Task: estimate the transition-state theory with Eckart tunneling on ωB97M-V//ωB97X-D3(BJ) result for the insertion reaction SiCl(CH3)3 + SiF2 → CH3Si(CH3)2SiClF2 in the gas phase (remark: this method missed its lab check on rates; may be far slower at low pressure).
Answer: log10 of the per-collision reaction probability at 100 °C in the high-pressure limit -16.0, log10 of the per-collision reaction probability at 200 °C in the high-pressure limit -13.8, log10 of the per-collision reaction probability at 300 °C in the high-pressure limit -12.3 and log10 of the per-collision reaction probability at 400 °C in the high-pressure limit -11.3

Task: estimate the transition-state theory with Eckart tunneling on ωB97M-V//ωB97X-D3(BJ) result for the gas-phase reaction Mo((CH3)3CN)2(N(CH3)2)2 + SiH3OH → Mo((CH3)3CNH)((CH3)3CN)(N(CH3)2)2(OSiH3) (second reactant: a molecular model of a lone silanol, in its smallest model; surface modeled: silica) (remark: not checked against measurements).
Answer: log10 of the per-collision reaction probability at 100 °C in the high-pressure limit -9.0, log10 of the per-collision reaction probability at 200 °C in the high-pressure limit -8.6, log10 of the per-collision reaction probability at 300 °C in the high-pressure limit -8.2 and log10 of the per-collision reaction probability at 400 °C in the high-pressure limit -8.0

Task: estimate the transition-state theory with Eckart tunneling on ωB97M-V//ωB97X-D3(BJ) result for the gas-phase ligand exchange Sn(N(CH3)2)4 + Al(CH3)3 → Sn(N(CH3)2)3(CH3) + Al(N(CH3)2)(CH3)2 (remark: not checked against measurements; overstated, as the saddle lies below the reactants).
Answer: log10 of the per-collision reaction probability at 100 °C in the high-pressure limit -0.1, log10 of the per-collision reaction probability at 200 °C in the high-pressure limit -0.8, log10 of the per-collision reaction probability at 300 °C in the high-pressure limit -1.7 and log10 of the per-collision reaction probability at 400 °C in the high-pressure limit -2.3

Task: estimate the transition-state theory with Eckart tunneling on ωB97M-V//ωB97X-D3(BJ) result for the gas-phase formation of Mo(CH2CHCH2)3(CH3) and Al(CH2CHCH2)(CH3)2 from Mo(CH2CHCH2)4 and Al(CH3)3 via ligand exchange (remark: not checked against measurements; part of the path wasn't followed, so the barrier may be higher).
Answer: log10 of the per-collision reaction probability at 100 °C in the high-pressure limit -17.7, log10 of the per-collision reaction probability at 200 °C in the high-pressure limit -15.1, log10 of the per-collision reaction probability at 300 °C in the high-pressure limit -13.3 and log10 of the per-collision reaction probability at 400 °C in the high-pressure limit -12.0